{"formula": "O at the (11-23)[1-100] symmetric tilt grain boundary in hcp Ru", "case": "one solute atom per 0.83 nm²", "xc": "DFT-r2SCAN", "remark": "this method missed its lab check", "segregation energy from an interstitial site in bulk Ru (negative if bound) (most stable site) [eV]": -1.72}